First-principles data

1. GaAlN2 (gallium aluminum nitride) (Pna2_1, orthorhombic), (010) slab, 6.3 Å film: PBEsol E_vac − E_CBM 3.59 eV
2. Ir2PdSi2 (iridium palladium silicide) (P4/mbm, tetragonal), (100) slab, 17.5 Å film: BLYP electronic density of states near the Fermi level (within about 0.2 eV) 0.398 states/eV per atom
3. Ta-Nb-Co compound TaNb5Co7 (R3m, rhombohedral): HSE06 (remark: doubtful: the cells may be in different spin or electronic states, so their differences needn't come from the stated change) electronic density of states near the Fermi level (within about 0.4 eV) 0.642 states/eV per atom
4. Hf-Nb-Rh compound HfNbRh6 (P-6m2, hexagonal), rhodium-site gold (Au_Rh) (site 2 of 2), 1 in 18: TM (remark: doubtful: it includes the strain energy of another functional's geometry) substitution energy 0.37 eV
5. Gd2Bi2S3O3 (Cm, monoclinic): PBEsol heat of formation -1.80 eV per atom
6. 1T-SiTe2 (P-3m1): r2SCAN+D3(BJ)-ATM (remark: doubtful) electronic density of states near the Fermi level (within about 0.4 eV) 0.347 states/eV per atom
7. CdHg3Ge2Te8 (C2): PET-MAD-S 1.6 (machine-learned potential) heat of formation -0.19 eV per atom
8. Ba2PtGa (R3m): r2SCAN+D3(BJ)-ATM heat of formation -0.69 eV per atom